θ-Al2O3 in C2/m, (110) surface, 8.6 Å film / GGA-PBE / surface energy 1.79 J/m²; vs experiment: Al2O3 (phase not stated): mean surface energy = 0.905 J/m² (face)